First-principles data

Within DFT (r2SCAN), orthorhombic BaSrCoPdN (Imma, orthorhombic) is found to have an avg. distance from Ba to its 2 NNs of 2.841 Å.